HgGaTe2 in I4/mcm, tetragonal / MS-PBEl / formation energy from the elements: -0.09 eV atom⁻¹
SiC2N4 in Pn-3m, cubic, +2.4% biaxial strain parallel to (111) / PBEsol / volume: 20.7 Å3/atom